Q: What does HSE06 hybrid DFT give for a carbon-on-sulfur substitution (C<sub>S</sub>) in sphalerite (zinc sulfide) (remark: this charge state isn't settled)?
A: The d<sub>NN</sub>(C–Zn) at q = 0 is 2.04 Å, the carbon displacement from the lattice site in the 0 charge state is 0.09 Å, the d<sub>NN</sub>(C–Zn) at q = -1 is 1.98 Å and the carbon displacement from the lattice site in the -1 charge state is 0.09 Å.